First-principles data

Crystal, Symmetry, Case, Functional, Remark, Result
amorphous InGaZnO_x (In/Ga/Zn molar ratio 1/3/2), -, "Zn atom (bonded to 4 O at 1.84 to 2.12 Å), defect-free, quenched sample 7", r²SCAN with semicore states, such values missed their lab check; a learned potential made the glass, quadrupole coupling C_Q of ⁶⁷Zn -33.7 MHz
Mo, Im-3m, "substitutional Sc on the Mo site at the 1/2⟨111⟩ 71° mixed dislocation, Burgers vector 1/2⟨111⟩, line along ⟨111⟩, glide plane (110), one defect per 8.1 Å of line", RPBE on PBEsol geometries, the same calculation in r2SCAN missed its lab check in other metals, binding energy to the dislocation (positive if they attract) 0.68 eV
Ru(0001) with an adatom, -, "added Ru atom (originally bonded to 3 Ru) carrying 3 hfac, 1.57 nm² cell", r²SCAN+rVV10, crowded by its periodic images; its electronic state is in doubt, Bader charge of the Ru atom 1.18 e; total Bader charge of the ligands -3.78 e; outward displacement of the Ru atom 0.41 Å; length of the Ru atom's shortest bond to the surface 2.59 Å; number of the Ru atom's remaining bonds to the surface 2
interstitial O in amorphous In-Zn oxide (In:Zn = 1:1), -, "at a site where it rests at charge 0 as a peroxide ion, with O bonded to Zn at 2.12 Å, In at 2.19 Å, and O bonded to In at 2.25 Å, In at 2.34 Å, In at 2.55 Å", HSE06 (relaxed in HSE06), "a learned potential made the glass; not checked against measurements, and a related check on crystals missed; one site in one model; includes a lasting rearrangement of the glass", transition level below conduction band (0/-1) -0.12 eV; transition level below conduction band (-1/-2) 0.92 eV; transition level above valence band (0/-2) 1.60 eV; transition level above valence band (0/-1) 2.12 eV; transition level above valence band (-1/-2) 1.09 eV
SrTl, Pm-3m, r2SCAN structure, LAK + Boltzmann transport with a constant mean free path, the same calculation in r2SCAN missed its lab check, apparent carrier density from the size of the mean Hall coefficient at 295 K 9.41 ×10²² cm⁻³; Hall mobility at 295 K per nm of mean free path 0.488 cm²/(V s)
"AlN in the flat-layer P6_3/mmc-type hexagonal structure (planarity imposed), 8.33% of cation sites occupied by Yb", -, "stress-free, one quasi-random Al44Yb4N48 cell", r2SCAN, not checked against measurements, lattice constant a 3.346 Å; lattice constant c 4.228 Å
monoclinic HfO2, P21/c, "Ti_Hf, charge +1, spin 1/2, about C1 symmetry, nucleus: O with 3 Hf at 2.03 to 2.15 Å, 2.73 Å from the atom with the most spin", r²SCAN on HSE06 geometries, in a test radical the isotropic part was over 25% off the all-electron value, isotropic ¹⁷O hyperfine coupling a -10.2 MHz; axial ¹⁷O hyperfine coupling b (A∥ = a + 2b) -9.59 MHz
α-cristobalite SiO2(101) with 4.9 single silanols per nm², -, "reaction O-SiH2(NEt2)* + H2O + H2O → O-SiH2(OH)* + HNEt2 + H2O (co-reactant's ligand exchange; following O-H* + SiH2(NEt2)2 → O-SiH2(NEt2)* + HNEt2; the grafted Si is bonded to one O of the surface), 1.63 nm² cell", transition-state theory on r²SCAN+rVV10, this method missed its lab check on barriers; a higher saddle may lie on the way, "log10 of the rate constant of crossing the barrier in s⁻¹ (from the adsorbed state, 100 °C) -0.2; log10 of the rate constant of crossing the barrier in s⁻¹ (from the adsorbed state, 200 °C) 2.1; log10 of the rate constant of crossing the barrier in s⁻¹ (from the adsorbed state, 300 °C) 3.6; log10 of the rate constant of crossing the barrier in s⁻¹ (from the adsorbed state, 400 °C) 4.7"
"aqueous conversion of [Pb(NH2OH)(OH)(H2O)4]⁺ (distorted pentagonal pyramidal, singlet, ligand bound by 1 amine N, protonated at O on N) to [Pb(NH2OH)(OH)(H2O)]⁺ (trigonal pyramidal, singlet, ligand bound by 1 amine N, protonated at O on N)", -, "balanced by liquid water; ligand, in any protonation state: hydroxylamine", PBE0-D3(BJ)/SMD//B3LYP-D4 with no outer waters, not checked against measurements, standard Gibbs energy change at 25 °C -27.8 kJ/mol
perovskite (SrTiO3)_8 containing 1 Ti-site Mg and 2 Sr-site La, -, "lowest arrangement found, stress-free, space group P1, pseudocubic axes a ≤ b ≤ c", PBEsol, "not checked against measurements; functionals disagree on how polar it is; the cell is polar, so this may be a frozen ferroelectric's response; omits the quantum motion that keeps real SrTiO3 non-polar; includes local shifts around the defects", ionic polarization from formal charges 11.4 μC/cm²
gaseous TaCl3Br2⁺, -, "doublet, rearranged, cation of: dibromotrichlorotantalum", ωB97X-D3(BJ), -, Hirshfeld spin population on each Cl atom 0.00; lowest Hirshfeld spin population on one Br atom 0.49; highest Hirshfeld spin population on one Br atom 0.50
gas-phase dissociation Rh(NH2)(chd) → Rh(NH2) + chd, -, "chd: 1,3-cyclohexadiene", PBE0-D3(BJ)//ωB97X-D3(BJ), not checked against measurements, bond dissociation energy at 0 K 2.96 eV
"SiF* adlayer on TiSi(210) (Si termination, b < c < a)", -, 0.97 nm² cell, optB88-vdW//rev-vdW-DF2, not checked against measurements; lies above a mixture of thinner and denser layers in rev-vdW-DF2, "mean formation energy per adsorbate (4.1 per nm², against HF(g), SiH4(g) and H2(g)) -1.43 eV"
BCl3/Si(100)-(2×1)-F (one F bonded to each dimer atom), -, "coverage 0.85 per nm², reacted: split into BFCl2 (with F from the surface, unbound) and Cl (on Si), 1 B-Cl bond opened", HSE06-D3//r²SCAN+rVV10, not checked against measurements; other products may be lower, reactive adsorption energy from the gas (negative if exothermic) -0.79 eV
near-interface Si dangling bond with two C and one N back-bonds at nitrided SiO2 on 4H-SiC(11-20), -, "0.6 Å into the 4H-SiC from interface 2, total charge 0, reaction: Si-H → bare Si + H on a nearby anion", RPBE, one path at one site in one model; the same calculation in HSE06 missed its lab check, forward barrier 3.05 eV; reverse barrier 1.40 eV; reaction energy (final less initial state) 1.65 eV
corundum-type Ga2O3, -, "Cr_Ga, with the pure elements as reservoirs", HSE06, a hybrid suits this metal reservoir poorly; not checked against measurements, formation energy with Fermi level in mid gap -1.05 eV; most stable charge with Fermi level in mid gap 0.00 e; formation energy with Fermi level at valence band top (charge +3) -3.56 eV; formation energy with Fermi level at valence band top (charge +2) -3.22 eV; formation energy with Fermi level at valence band top (charge +1) -2.50 eV; formation energy with Fermi level at valence band top (charge 0) -1.05 eV
zinc-blende AlAs, F-43m, "Co on Al's site, charge -1, 3 unpaired electrons, no free-carrier scattering, 1e20 defects/cm³", PBEsol (partly with r²SCAN force constants) + T-matrix and Boltzmann transport, the same calculation in r2SCAN missed its lab check on dopants that give free carriers; the defect's scattering is probably a little low; leaves out scattering by the defect's spin or reorientation, lattice thermal conductivity at 300 K (with only the defect's force-constant change) 59.5 W/(m K)
"TiO2 (anatase, 8 f.u.) with 1 of the Ti sites occupied by Pb and 1 of the O sites vacant", -, "lowest arrangement found, stress-free, space group Cm", r²SCAN+rVV10, not checked against measurements; the anatase cell is partly reconstructed, share of O in the valence band edge 0.69; share of Pb in the valence band edge 0.24; share of Ti in the valence band edge 0.07; share of Ti in the conduction band edge 0.97
Ta5Ni4P4, I4/m, -, r2SCAN, -, lattice constant a 9.890 Å; lattice constant c 3.502 Å
hydrogenated a-SiCN containing 21 atom % H (Si46N32C26H28 supercell), -, "one Kr atom, at one cell's bottleneck, in a ring of 11 Si, 5 C and 6 N atoms, centred 1.73 Å from the nearest atom of the undisturbed glass, closest contact Kr to H 2.34 Å", r²SCAN+rVV10, not checked against measurements; the glass is a bond-switching model, "barrier to permeation (highest point of the easiest path through the glass, relative to the free gas) 1.13 eV; zero-point correction to the barrier to permeation 0.01 eV"
Si-O cleavage by aqueous acetic acid in a Si(OH)2F-OSiH3 cluster representing SiO2, -, "3 further explicit waters, etchant at 1 mol/L, associative path", PBE0-D3(BJ)/SMD//B3LYP-D4, "this method missed its lab check; in ωB97M-V/SMD it lies below a neighboring minimum, so is no barrier from that side", "Gibbs energy of the first transition state relative to the separated reactants (Si-O forms and 2 H transfers, 25 °C) 38.5 kJ/mol; Gibbs energy of the second transition state relative to the separated reactants (H transfer, 25 °C) 64.4 kJ/mol"
gas-phase reaction InCl2(iPr-amd) → InCl2 + iPr-amd, -, "iPr-amd: N,N'-diisopropylacetamidinato", a collision-limit estimate on ωB97M-V//PBE0-D3(BJ), not checked against measurements, log10 of an upper bound on the high-pressure rate constant in s⁻¹ (200 °C) -19.1; log10 of an upper bound on the high-pressure rate constant in s⁻¹ (300 °C) -12.2; log10 of an upper bound on the high-pressure rate constant in s⁻¹ (400 °C) -7.3
"Sn-doped t-ZrO2 (P42/nmc, 25% Sn on cation sites)", -, "stress-free, one quasi-random Zr24Sn8O64 cell", r²SCAN+rVV10, "not checked against measurements; the tetragonal cell is distorted, and is tetragonal only on average", shortest edge of the pseudocubic cell 5.074 Å; middle edge of the pseudocubic cell 5.097 Å; longest edge of the pseudocubic cell 5.289 Å
low-density amorphous InGaZnO4 (4.75 g/cm³), -, "In atom (bonded to 5 O; 3.89 Å from the defect) at an O vacancy (charge 0; the missing O was bonded to 2 In and 1 Ga; nearest metals In at 1.7 Å, Ga at 1.7 Å, In at 1.8 Å, Zn at 3.4 Å and In at 3.8 Å)", r2SCAN, not checked against measurements; a learned potential made the glass; with the core hole its sign may differ, initial-state In 1s binding-energy shift (relative to its element's mean in the defect-free film) -0.03 eV; initial-state In 1s binding-energy shift (relative to the same atom without the defect) 0.05 eV